First-principles data

FeNiB2 (Pmn21), +1% biaxial strain in the (001) plane / PET-OMAD-S (machine-learned potential) / V/N: 7.8 Å3/atom
tetragonal Fe₂Co₃Ni₂ (I4mm, #107), +3.6% uniaxial strain along [110] / MEAM (force field) / V/N: 11.4 Å3/atom